{"compound": "CoAuCuSn3", "space_group": "P-3m1", "method": "DFT-LDA", "remark": "doubtful: it includes the strain energy of another functional's geometry", "ΔHf [eV/atom]": -0.16}
{"compound": "CdF2(110) slab", "space_group": "P42/mnm", "system": "film thickness 18.1 Å", "method": "DFT (PBEsol)", "surface energy per unit area [J/m^2]": 0.43}
{"compound": "AuCu4", "space_group": "Immm", "system": "neutral point defect Au_{Cu} (next to 1 Au and 11 Cu), 35 atoms/cell", "method": "DFT (r2SCAN)", "N(E) within ~0.4 eV of EF [states/eV per atom]": 0.280}
{"compound": "V3WCr(110) slab", "space_group": "C2/m", "system": "film thickness 8.7 Å", "method": "hybrid DFT (HSE06)", "remark": "doubtful: it includes the strain energy of another functional's geometry", "surface energy per unit area [J/m^2]": 3.20}
{"compound": "FeCo5Ga6(001) slab", "space_group": "Immm", "system": "film thickness 18.1 Å", "method": "DFT (r2SCAN)", "N(E) within ~0.2 eV of EF [states/eV per atom]": 0.469}
{"compound": "TiRh2", "space_group": "Pnma", "method": "DFT-LDA", "remark": "doubtful: it includes the strain energy of another functional's geometry", "ΔHf [eV/atom]": -0.74}
{"compound": "Mg3Pt12Bi", "space_group": "P4/mmm", "system": "point defect Ni_{Pt} (site 3 of 5), substitution level 1/24", "method": "DFT (PBEsol)", "substitutional energy [eV]": 0.52}
{"compound": "MnFe4Pt4Ni", "space_group": "P4mm", "system": "point defect Au_{Pt} (site 3 of 4), doped with 25% gold", "method": "hybrid DFT (HSE06)", "remark": "not the ground state", "N(E) within ~0.4 eV of EF [states/eV per atom]": 0.346, "DOS spin polarization near EF [%]": -41.32, "cell spin magnetic moment [Bohr magnetons]": 19.48, "maximum atom-resolved spin moment [Bohr magnetons]": 4.234}